Simulation summary

silicon-rich amorphous SiN:H containing 13 at.% hydrogen (modeled as Si₅₂N₅₆H₁₆), one H2O molecule, in the ring of 8 Si and 6 N atoms forming one cell's bottleneck, centred 1.73 Å from the nearest atom of the undisturbed network, closest approach 1.19 Å (H to H) / transition-state theory on r2SCAN+rVV10 (remark: not checked against measurements; the glass is a bond-switching model; for the intact gas, which may also react with the glass; uncertain by an order of magnitude or more; a real film may be far more permeable) / log10 of that cell's dilute-gas permeability in mol/(m s Pa) at 200 °C: -61.6 / log10 of that cell's dilute-gas permeability in mol/(m s Pa) at 400 °C: -48.2
low-density amorphous SiO₂, one HF molecule / transition-state theory on r2SCAN on r2SCAN+rVV10 geometries (remark: not checked against measurements; the glass is a bond-switching model; may hold only below about 10^4 Pa; uncertain by an order of magnitude or more; a real film may be far more permeable; in some cells one of the path's saddles is unconfirmed, so the barrier may be too low, or a lower path may be missing) / log₁₀[P/(mol m⁻¹ s⁻¹ Pa⁻¹)] for the dilute gas at 25 °C, 5-cell median: -12.5
porous organosilicate glass (SiCOH) with two methyl groups to three Si (modelled as Si27C18O45H54), one CO2 molecule / transition-state theory on rev-vdW-DF2 on r2SCAN+rVV10 geometries (remark: not checked against measurements; the glass is a bond-switching model; may hold only below about 10^5 Pa; uncertain by an order of magnitude or more; a real film may be far more permeable; in some cells the gas only turns or shifts at the saddle, or the top is approximate, as no saddle converged, or a lower path may be missing, or one of the path's saddles is unconfirmed, so the barrier may be too low) / log₁₀[P/(mol m⁻¹ s⁻¹ Pa⁻¹)] for the dilute gas at 25 °C, 5-cell median: -11.5
a-SiOCN containing 11 at.% H (Si₄₀O₄₀N₁₈C₁₀H₁₄ cell), one H2O molecule, bottleneck geometry for a single cell: centre to nearest atom of the empty glass 3.09 Å, shortest guest–glass separation H···O 2.18 Å / transition-state theory on r2SCAN+rVV10 (remark: not checked against measurements; the glass is a bond-switching model; may hold only below about 10^1 Pa; for the intact gas, which may also react with the glass; the top is approximate, as no saddle converged; uncertain by an order of magnitude or more; a real film may be far more permeable) / log10 of that cell's dilute-gas permeability in mol/(m s Pa) at 25 °C: -7.3
hydrogenated amorphous silicon carbon nitride (SiCN:H) with 21 at.% H (model composition Si₄₆N₃₂C₂₆H₂₈), one H2O molecule / transition-state theory on rev-vdW-DF2 on r2SCAN+rVV10 geometries (remark: not checked against measurements; the glass is a bond-switching model; for the intact gas, which may also react with the glass; may be too low, as a cell with no path isn't counted; uncertain by an order of magnitude or more; a real film may be far more permeable; in some cells a lower path may be missing) / log₁₀[P/(mol m⁻¹ s⁻¹ Pa⁻¹)] for the dilute gas at 200 °C, 4-cell median: -28.6 / log₁₀[P/(mol m⁻¹ s⁻¹ Pa⁻¹)] for the dilute gas at 400 °C, 4-cell median: -24.7
hydrogenated amorphous silicon carbon nitride (SiCN:H) with 39 at.% H (model composition Si₃₆N₂₂C₂₈H₅₄), one NH3 molecule / transition-state theory on rev-vdW-DF2 on r2SCAN+rVV10 geometries (remark: not checked against measurements; the glass is a bond-switching model; uncertain by an order of magnitude or more; a real film may be far more permeable; in some cells a lower path may be missing) / log₁₀[P/(mol m⁻¹ s⁻¹ Pa⁻¹)] for the dilute gas at 200 °C, 5-cell median: -19.4 / log₁₀[P/(mol m⁻¹ s⁻¹ Pa⁻¹)] for the dilute gas at 400 °C, 5-cell median: -18.1
hydrogenated a-Si containing 10 atomic percent hydrogen (represented by H₁₂Si₁₀₈), one CH4 molecule, at the bottleneck of one cell, 11-membered Si ring, centered 0.84 Å from the nearest atom of the unperturbed glass, shortest contact H–H 1.86 Å / transition-state theory on r2SCAN+rVV10 (remark: not checked against measurements; a learned potential made the glass; uncertain by an order of magnitude or more; a real film may be far more permeable) / log10 of that cell's dilute-gas permeability in mol/(m s Pa) at 25 °C: -74.7 / log10 of that cell's dilute-gas permeability in mol/(m s Pa) at 200 °C: -52.7 / log10 of that cell's dilute-gas permeability in mol/(m s Pa) at 400 °C: -41.6
non-crystalline HfAl₂O₅, one H2O molecule / transition-state theory on r2SCAN on r2SCAN+rVV10 geometries (remark: not checked against measurements; a learned potential made the glass; for the intact gas, which may also react with the glass; may be too low, as a cell with no path isn't counted; uncertain by an order of magnitude or more; a real film may be far more permeable; in some cells the gas reacts beyond the saddle) / log₁₀[P/(mol m⁻¹ s⁻¹ Pa⁻¹)] for the dilute gas at 200 °C, 2-cell median: -37.3 / log₁₀[P/(mol m⁻¹ s⁻¹ Pa⁻¹)] for the dilute gas at 400 °C, 2-cell median: -31.1
fluorosilicate glass (SiOF) with 7% F (modelled as Si36F8O68), one Cl2 molecule, at one cell's bottleneck, in a ring of 11 Si and 11 O atoms, centred 1.98 Å from the nearest atom of the undisturbed glass, closest contact Cl to F 2.76 Å / transition-state theory on r2SCAN+rVV10 (remark: not checked against measurements; the glass is a bond-switching model; may hold only below about 10^4 Pa; uncertain by an order of magnitude or more; a real film may be far more permeable) / log10 of that cell's dilute-gas permeability in mol/(m s Pa) at 25 °C: -34.8
non-crystalline Zr₂Al₂O₇, one He atom, diffusion bottleneck of a single cell, in an Al3Zr1O4 ring, centered 1.66 Å from the closest atom of the guest-free glass, closest contact d(He–O) = 1.97 Å / transition-state theory on r2SCAN+rVV10 (remark: not checked against measurements; a learned potential made the glass; uncertain by an order of magnitude or more; a real film may be far more permeable) / log10 of that cell's dilute-gas permeability in mol/(m s Pa) at 25 °C: -47.7 / log10 of that cell's dilute-gas permeability in mol/(m s Pa) at 200 °C: -35.1 / log10 of that cell's dilute-gas permeability in mol/(m s Pa) at 400 °C: -28.7
non-crystalline Ta₂O₅, one N2 molecule / transition-state theory on rev-vdW-DF2 on r2SCAN+rVV10 geometries (remark: not checked against measurements; a learned potential made the glass; uncertain by an order of magnitude or more; a real film may be far more permeable; in some cells a lower path may be missing, or what the saddle joins is unconfirmed, or the top is approximate, as no saddle converged) / log₁₀[P/(mol m⁻¹ s⁻¹ Pa⁻¹)] for the dilute gas at 25 °C, 5-cell median: -63.1 / log₁₀[P/(mol m⁻¹ s⁻¹ Pa⁻¹)] for the dilute gas at 200 °C, 5-cell median: -45.5 / log₁₀[P/(mol m⁻¹ s⁻¹ Pa⁻¹)] for the dilute gas at 400 °C, 5-cell median: -36.6
amorphous hydrogenated carbon (a-C:H) containing 36 at.% hydrogen (C₉₆H₅₄ model), one HF molecule, site: one cell's bottleneck, ring: 17 C, center to nearest atom of undisturbed glass: 1.6 Å, shortest contact: F–H 1.91 Å / transition-state theory on r2SCAN+rVV10 (remark: not checked against measurements; the glass is a bond-switching model; may hold only below about 10^2 Pa; uncertain by an order of magnitude or more; a real film may be far more permeable) / log10 of that cell's dilute-gas permeability in mol/(m s Pa) at 25 °C: -26.4
a-SiN:H with 20 at.% H (Si₄₄N₆₂H₂₆ model), one HF molecule, passing through a ring of 8 Si and 8 N at one periodic cell's bottleneck, centred 1.42 Å from the nearest atom of the undisturbed structure, closest contact 1.31 Å between H of the gas and N of the glass / transition-state theory on r2SCAN+rVV10 (remark: not checked against measurements; the glass is a bond-switching model; may hold only below about 10^-1 Pa; for the intact gas, which may also react with the glass; one of the path's saddles is unconfirmed, so the barrier may be too low; uncertain by an order of magnitude or more; a real film may be far more permeable) / log10 of that cell's dilute-gas permeability in mol/(m s Pa) at 25 °C: -18.8
amorphous organosilicate dielectric (SiCOH) containing one -CH3 group per silicon atom (simulated as Si₂₂C₂₂O₃₃H₆₆), one Ne atom / transition-state theory on rev-vdW-DF2 on r2SCAN+rVV10 geometries (remark: not checked against measurements; the glass is a bond-switching model; uncertain by an order of magnitude or more; a real film may be far more permeable; in some cells the gas only turns or shifts at the saddle, or what the saddle joins is unconfirmed, or the barrier is only a lower bound for its path, or one of the path's saddles is unconfirmed, so the barrier may be too low) / log₁₀[P/(mol m⁻¹ s⁻¹ Pa⁻¹)] for the dilute gas at 25 °C, 5-cell median: -17.4 / log₁₀[P/(mol m⁻¹ s⁻¹ Pa⁻¹)] for the dilute gas at 200 °C, 5-cell median: -15.9 / log₁₀[P/(mol m⁻¹ s⁻¹ Pa⁻¹)] for the dilute gas at 400 °C, 5-cell median: -15.1
non-crystalline Si₄O₅N₂, one CO molecule / transition-state theory on r2SCAN+rVV10 (remark: not checked against measurements; a learned potential made the glass; for the intact gas, which may also react with the glass; uncertain by an order of magnitude or more; a real film may be far more permeable) / log₁₀[P/(mol m⁻¹ s⁻¹ Pa⁻¹)] for the dilute gas at 25 °C, 5-cell median: -42.4 / log₁₀[P/(mol m⁻¹ s⁻¹ Pa⁻¹)] for the dilute gas at 200 °C, 5-cell median: -32.5 / log₁₀[P/(mol m⁻¹ s⁻¹ Pa⁻¹)] for the dilute gas at 400 °C, 5-cell median: -27.4 / log₁₀[P/(mol m⁻¹ s⁻¹ Pa⁻¹)] for the dilute gas at 900 °C, 5-cell median: -22.1
organosilicate glass (SiCOH) with CH2 as a quarter of its bridges (modelled as Si32C16O48H32), one Xe atom / transition-state theory on r2SCAN+rVV10 (remark: not checked against measurements; the glass is a bond-switching model; uncertain by an order of magnitude or more; a real film may be far more permeable) / log₁₀[P/(mol m⁻¹ s⁻¹ Pa⁻¹)] for the dilute gas at 200 °C, 5-cell median: -29.4 / log₁₀[P/(mol m⁻¹ s⁻¹ Pa⁻¹)] for the dilute gas at 400 °C, 5-cell median: -24.9